Calculated properties

We ran r²SCAN+rVV10 on the band of the rock of SiH3 bonded to Ge (2 modes per cell) at the reacting site after the step Si2H6(g) → SiH3* + SiH3* (at the two atoms of one dimer (bare Si and bare Ge)) on Si(001)-2×1 with adsorbed H on all spectator sites (A_cell = 2.4 nm²) (remark: the product may have lower forms) and found that its harmonic band position averaged over modes with intensities as weights is 505 1/cm and its harmonic frequency of the deuterated isotopologue (D replacing H) is 378 1/cm. When an Al atom (bonded to 2 C and Cl, and to O of the surface) of intact adsorbed AlMe2Cl on dehydrated a-SiO2 (strained, exposed Si sites, 1.4 free OH nm⁻²) (surface coverage 0.69 nm⁻²) is calculated with HSE06 ΔSCF on r²SCAN+rVV10 geometries (remark: its lab check passed, but had no case like this; one small patch, and a learned potential made the glass; the surface is metastable, as it has a lower form; its calibration, in a metal, may not carry over; at best metastable, as a reacted form is lower), the aluminum 2p3/2 ionisation energy referred to the adsorbate-free surface's vacuum level after calibration against a single measured line is 79.75 eV. We ran HSE06 ΔSCF on r²SCAN geometries on a Zn atom (neighbours O at 1.98, 1.99 and 2.00 Å; H at 1.60 Å; nearest metal Zn at 2.75 Å; 1.6 Å from the defect) at an O vacancy holding one H (charge -1; as H on metal; the missing O was bonded to 1 Ga and 3 Zn; nearest metals Zn at 1.8 Å, Zn at 1.9 Å, Zn at 2.0 Å, Ga at 3.0 Å and In at 3.3 Å) in InGaZnO4 (amorphous) (remark: not checked against measurements; a learned potential made the glass; it may ionize in a larger cell; metals trap two of the electrons, and in HSE06 such forms are almost never as stable as charge +1; without the cell's charged background, about 0.2 eV higher per unit of positive charge) and found that its Zn 2p binding energy relative to the average for zinc in the defect-free film is 0.15 eV. We ran ωB97M-V/SMD//B3LYP-D4 on the first intermediate in the aqueous cleavage of the Si-O bond of Si(OSi(OH)3)2F-OSi(OH)3 (a cluster model of SiO2) by HF (3 further explicit waters, etchant at 1 mol/L, associative path; at this point: adduct) and found that its Wiberg index of the scissile Si–O bond to the leaving group is 0.65, its partial charge on the central Si from IAO population analysis is 1.97 e and its IAO-derived partial atomic charge on the O being displaced is -1.02 e. When an isolated pair of neutral V and Ba atoms (lowest electronic state found, the interaction energy over the bare nuclei's repulsion) is calculated with scalar-relativistic r²SCAN (remark: not checked against measurements; r2SCAN's free V atom has a configuration that isn't the lowest in CCSD(T)), the screening function φ(1.6 Å) is 0.00112, the screening function φ(1.8 Å) is 0.000471, the screening function φ(2 Å) is 0.000125, the screening function φ(2.2 Å) is -4.51e-05 and the screening function φ(2.4 Å) is -0.000132. When an oxygen interstitial defect in orthorhombic Si2 Zr1 [Cmcm, No. 63] is calculated with DFT (PBEsol) (remark: not checked against measurements), the formation energy relative to the most stable O site in the extreme Zr-rich limit, where a native defect has zero formation energy is 1.10 eV, the formation energy relative to the most stable O site in the extreme Si-rich limit, where a native defect has zero formation energy is 0.59 eV and the formation energy above that of the most favorable O site, for chemical potentials at the middle of their allowed range is 0.18 eV. We ran DFT-LDA on Sn-doped t-Hf0.5Zr0.5O2 (P42/nmc, 6.25% Sn on cation sites) (0% biaxial strain relative to the polar phase's (001) plane, lowest-energy orientation for this phase, one Hf15Zr15Sn2O64 SQS cell) (remark: not checked against measurements) and found that its pseudocubic lattice parameter, shortest axis is 4.996 Å, its intermediate axis length of the pseudocubic unit cell is 5.018 Å and its pseudocubic long-axis length is 5.201 Å. We ran PBEsol ΔSCF on r²SCAN+rVV10 geometries on a C atom (in C5H9O2; bonded to 3 H and C; one of 3 alike) of reacted tBuCOOH (split into C5H9O2 (on Hf) and H (on O)) on hydroxylated monoclinic HfO2(-111), with 2.3 terminal OH and 2.3 bridging OH per nm² (coverage 0.76 per nm²) (remark: its lab check passed, but had no case like this; other products may be lower) and found that its carbon 1s ionisation energy referred to the adsorbate-free surface's vacuum level after calibration against a single measured line is 289.97 eV.